| compound | case | functional | remark | d(C_ads–Ru_surf), shortest [Å] | d(I_ads–Ru_surf), shortest [Å] | d_max(C-H) within the adsorbate [Å] | internal C-C bond length of the adsorbate [Å] | d_C–I of the adsorbed species [Å] |
|---|---|---|---|---|---|---|---|---|
| CH2CH2I(ads) on Ru(0001) with an initial acetylacetonate coverage of 2.5 per nm² | 1.59 nm² cell, acac: acetylacetonate | rev-vdW-DF2 | an adsorbed state may be short-lived | 2.17 | 2.65 | 1.13 | 1.49 | 2.33 |